TbPt4In (F-43m)
functional: r²SCAN
mean Bader effective charge Q_B of Tb: 1.75 e
mean Bader effective charge Q_B of Pt: -0.61 e
mean Bader effective charge Q_B of In: 0.70 e

NiIrSn₄ (P4/mmm, tetragonal)
functional: r²SCAN
mean Bader effective charge Q_B of Ni: -0.57 e
mean Bader effective charge Q_B of Ir: -1.33 e
mean Bader effective charge Q_B of Sn: 0.48 e

AgTaO(SeO₃)₂ (Cmcm, orthorhombic)
functional: r2SCAN+rVV10
mean Bader effective charge Q_B of Ag: 0.75 e
mean Bader effective charge Q_B of Ta: 3.07 e
mean Bader effective charge Q_B of Se: 2.15 e
mean Bader effective charge Q_B of O: -1.16 e

NaScSnBr6 (P-31c)
functional: r2SCAN+rVV10
mean Bader effective charge Q_B of Na: 0.87 e
mean Bader effective charge Q_B of Sc: 1.92 e
mean Bader effective charge Q_B of Sn: 1.26 e
mean Bader effective charge Q_B of Br: -0.68 e

TaNi₄Pt (F4̄3m, cubic)
functional: r²SCAN
mean Bader effective charge Q_B of Ta: 1.61 e
mean Bader effective charge Q_B of Ni: -0.18 e
mean Bader effective charge Q_B of Pt: -0.88 e

La(SeO₃)F (P2₁/c, monoclinic)
functional: r²SCAN
mean Bader effective charge Q_B of La: 2.34 e
mean Bader effective charge Q_B of Se: 2.05 e
mean Bader effective charge Q_B of O: -1.20 e
mean Bader effective charge Q_B of F: -0.80 e

Ce₅N₄F (C2/m, monoclinic)
functional: r²SCAN
mean Bader effective charge Q_B of Ce: 1.61 e
mean Bader effective charge Q_B of N: -1.80 e
mean Bader effective charge Q_B of F: -0.89 e

CoSbTe₃ (Pnma, orthorhombic)
functional: r2SCAN+rVV10
mean Bader effective charge Q_B of Co: 0.21 e
mean Bader effective charge Q_B of Sb: 0.50 e
mean Bader effective charge Q_B of Te: -0.24 e

La₂CuAsS₅ (Cmc2₁, orthorhombic)
functional: r²SCAN
mean Bader effective charge Q_B of La: 1.90 e
mean Bader effective charge Q_B of Cu: 0.45 e
mean Bader effective charge Q_B of As: 0.88 e
mean Bader effective charge Q_B of S: -1.03 e

Sr₅(BO₃)₃F (Pnma, orthorhombic)
functional: r²SCAN
mean Bader effective charge Q_B of Sr: 1.65 e
mean Bader effective charge Q_B of B: 2.38 e
mean Bader effective charge Q_B of O: -1.61 e
mean Bader effective charge Q_B of F: -0.86 e

Y3BBi (Pm-3m)
functional: r2SCAN+rVV10
mean Bader effective charge Q_B of Y: 1.49 e
mean Bader effective charge Q_B of B: -2.50 e
mean Bader effective charge Q_B of Bi: -1.97 e

MgCu₃ (I4/mmm, tetragonal)
functional: r²SCAN
mean Bader effective charge Q_B of Mg: 1.58 e
mean Bader effective charge Q_B of Cu: -0.53 e

NiPtCuAl (F4̄3m, cubic)
functional: r²SCAN
mean Bader effective charge Q_B of Ni: -0.34 e
mean Bader effective charge Q_B of Pt: -1.91 e
mean Bader effective charge Q_B of Cu: 0.19 e
mean Bader effective charge Q_B of Al: 2.07 e

Sm(HSeO₃)(SeO₃)·2H₂O (P2₁2₁2₁, orthorhombic)
functional: r2SCAN+rVV10
mean Bader effective charge Q_B of Sm: 2.31 e
mean Bader effective charge Q_B of H: 0.63 e
mean Bader effective charge Q_B of Se: 2.09 e
mean Bader effective charge Q_B of O: -1.20 e

MgAlF₅ (C2/c, monoclinic)
functional: r²SCAN
mean Bader effective charge Q_B of Mg: 1.81 e
mean Bader effective charge Q_B of Al: 2.65 e
mean Bader effective charge Q_B of F: -0.89 e

AlSbI₆ (C2/m, monoclinic)
functional: r2SCAN+rVV10
mean Bader effective charge Q_B of Al: 2.18 e
mean Bader effective charge Q_B of Sb: 1.01 e
mean Bader effective charge Q_B of I: -0.53 e

ScCu2Au (I4/mmm)
functional: r²SCAN
mean Bader effective charge Q_B of Sc: 1.62 e
mean Bader effective charge Q_B of Cu: -0.24 e
mean Bader effective charge Q_B of Au: -1.14 e

PbPtH₂F₈ (C2/m, monoclinic)
functional: r2SCAN+rVV10
mean Bader effective charge Q_B of Pb: 1.67 e
mean Bader effective charge Q_B of Pt: 2.03 e
mean Bader effective charge Q_B of H: 0.75 e
mean Bader effective charge Q_B of F: -0.65 e

BaMg4Ag2Au (R-3m)
functional: r²SCAN
mean Bader effective charge Q_B of Ba: 1.13 e
mean Bader effective charge Q_B of Mg: 1.29 e
mean Bader effective charge Q_B of Ag: -1.84 e
mean Bader effective charge Q_B of Au: -2.63 e

Zr₅C₃As₂ (R3̄m, rhombohedral)
functional: r²SCAN
mean Bader effective charge Q_B of Zr: 1.85 e
mean Bader effective charge Q_B of C: -2.12 e
mean Bader effective charge Q_B of As: -1.43 e

La₂TeO₆ (P2₁2₁2₁, orthorhombic)
functional: r²SCAN
mean Bader effective charge Q_B of La: 2.23 e
mean Bader effective charge Q_B of Te: 3.41 e
mean Bader effective charge Q_B of O: -1.31 e

MgHgBr₂ (R3̄m, rhombohedral)
functional: r2SCAN+rVV10
mean Bader effective charge Q_B of Mg: 1.71 e
mean Bader effective charge Q_B of Hg: 0.00 e
mean Bader effective charge Q_B of Br: -0.86 e

perovskite CdVO₃ (Pnma, orthorhombic)
functional: r2SCAN+U
mean Bader effective charge Q_B of Cd: 1.37 e
mean Bader effective charge Q_B of V: 2.22 e
mean Bader effective charge Q_B of O: -1.20 e

La₂MgWO₆ (P1̄, triclinic)
functional: r2SCAN+U
mean Bader effective charge Q_B of La: 2.13 e
mean Bader effective charge Q_B of Mg: 1.76 e
mean Bader effective charge Q_B of W: 2.43 e
mean Bader effective charge Q_B of O: -1.41 e